Compound & Space group & System & Theory & Remark & Result \\
\hline
β-Si3N4 & P63/m & Zr on Si's site, in its lowest form at each charge & HSE06 hybrid DFT & the supercell may bias an open shell's anisotropy; not checked against measurements & lowest principal value of the elastic dipole (positive if it expands the crystal) (charge -1, Fermi level at the valence band top) 13.9 eV; middle principal value of the elastic dipole (positive if it expands the crystal) (charge -1, Fermi level at the valence band top) 25.8 eV; highest principal value of the elastic dipole (positive if it expands the crystal) (charge -1, Fermi level at the valence band top) 29.4 eV \\
sapphire (Al$_2$O$_3$) & - & (v$_\text{O}$–N$_\text{O}$) defect complex, minimum-energy configuration at every charge state & r2SCAN meta-GGA & the supercell may bias an open shell's anisotropy; not checked against measurements & lowest principal value of the elastic dipole (positive if it expands the crystal) (charge 0) 1.7 eV; middle principal value of the elastic dipole (positive if it expands the crystal) (charge 0) 4.5 eV; highest principal value of the elastic dipole (positive if it expands the crystal) (charge 0) 6.1 eV \\
wurtzite AlN & P63mc & Hf on Al's site next to O on N's site, in its lowest form at each charge & DD-r²SCAN & not checked against measurements & lowest principal value of the elastic dipole (positive if it expands the crystal) (charge -1, Fermi level at the valence band top) 9.6 eV; middle principal value of the elastic dipole (positive if it expands the crystal) (charge -1, Fermi level at the valence band top) 22.3 eV; highest principal value of the elastic dipole (positive if it expands the crystal) (charge -1, Fermi level at the valence band top) 22.5 eV \\
rutile GeO$_2$ & - & (H$_\text{i}$–v$_\text{Ge}$) defect complex, minimum-energy configuration at every charge state & HSEsol & the supercell may bias an open shell's anisotropy; not checked against measurements & lowest principal value of the elastic dipole (positive if it expands the crystal) (charge -2, Fermi level at the valence band top) -0.2 eV; middle principal value of the elastic dipole (positive if it expands the crystal) (charge -2, Fermi level at the valence band top) 9.5 eV; highest principal value of the elastic dipole (positive if it expands the crystal) (charge -2, Fermi level at the valence band top) 13.3 eV \\
4H-SiC & - & point defect C$_\text{Si}$, minimum-energy configuration at every charge state & DD-r²SCAN & not checked against measurements & lowest principal value of the elastic dipole (positive if it expands the crystal) (charge 0) -14.4 eV; middle principal value of the elastic dipole (positive if it expands the crystal) (charge 0) -14.4 eV; highest principal value of the elastic dipole (positive if it expands the crystal) (charge 0) -14.1 eV \\
wurtzite GaN & P63mc & P on N's site next to interstitial F, in its lowest form at each charge & HSE06 hybrid DFT & not checked against measurements & lowest principal value of the elastic dipole (positive if it expands the crystal) (charge +3, Fermi level at the valence band top) 20.5 eV; middle principal value of the elastic dipole (positive if it expands the crystal) (charge +3, Fermi level at the valence band top) 33.0 eV; highest principal value of the elastic dipole (positive if it expands the crystal) (charge +3, Fermi level at the valence band top) 45.5 eV \\
monoclinic HfO$_2$ & - & (H$_\text{i}$–C$_\text{O}$) defect complex, minimum-energy configuration at every charge state & DD-r²SCAN & not checked against measurements & lowest principal value of the elastic dipole (positive if it expands the crystal) (charge +1, Fermi level at the valence band top) -1.0 eV; middle principal value of the elastic dipole (positive if it expands the crystal) (charge +1, Fermi level at the valence band top) 5.7 eV; highest principal value of the elastic dipole (positive if it expands the crystal) (charge +1, Fermi level at the valence band top) 9.6 eV \\
alpha-quartz SiO2 & P3221 & P on Si's site next to a vacancy of O, in its lowest form at each charge & r2SCAN meta-GGA & the supercell may bias an open shell's anisotropy; not checked against measurements & lowest principal value of the elastic dipole (positive if it expands the crystal) (charge 0) -4.5 eV; middle principal value of the elastic dipole (positive if it expands the crystal) (charge 0) -2.0 eV; highest principal value of the elastic dipole (positive if it expands the crystal) (charge 0) 2.5 eV \\
Si & - & (N$_\text{Si}$–Ga$_\text{Si}$) defect complex, minimum-energy configuration at every charge state & r2SCAN meta-GGA & - & lowest principal value of the elastic dipole (positive if it expands the crystal) (charge 0) -13.2 eV; middle principal value of the elastic dipole (positive if it expands the crystal) (charge 0) -13.2 eV; highest principal value of the elastic dipole (positive if it expands the crystal) (charge 0) -6.0 eV \\
InGaZnO$_4$ & P2/m & (N$_\text{O}$–Li$_\text{Zn}$) defect complex, cation-ordered phase, lowest-total-energy configuration at each defect charge & DD-r²SCAN & the pair may not be bound; not checked against measurements & lowest principal value of the elastic dipole (positive if it expands the crystal) (charge -2, Fermi level at the valence band top) -7.4 eV; middle principal value of the elastic dipole (positive if it expands the crystal) (charge -2, Fermi level at the valence band top) 0.4 eV; highest principal value of the elastic dipole (positive if it expands the crystal) (charge -2, Fermi level at the valence band top) 4.3 eV \\
HfZrO$_4$ & Pc & (v$_\text{O}$–F$_\text{O}$) defect complex, atomically ordered alloy, global-minimum geometry for each charge state q & r2SCAN meta-GGA & not checked against measurements & lowest principal value of the elastic dipole (positive if it expands the crystal) (charge +1, Fermi level at the valence band top) -5.4 eV; middle principal value of the elastic dipole (positive if it expands the crystal) (charge +1, Fermi level at the valence band top) -3.1 eV; highest principal value of the elastic dipole (positive if it expands the crystal) (charge +1, Fermi level at the valence band top) 2.6 eV \\
β-Ga$_2$O$_3$ & - & (Li$_\text{Ga}$–Li$_\text{Ga}$) defect complex, minimum-energy configuration at every charge state & HSE06 hybrid DFT & not checked against measurements & lowest principal value of the elastic dipole (positive if it expands the crystal) (charge 0) -5.7 eV; middle principal value of the elastic dipole (positive if it expands the crystal) (charge 0) 5.4 eV; highest principal value of the elastic dipole (positive if it expands the crystal) (charge 0) 19.5 eV \\